- ScPdCuSn (space group F-43m, No. 216): PET-MAD-S 1.6 (machine-learned potential) (remark: without LO-TO splitting) ω_max(Γ) 209 1/cm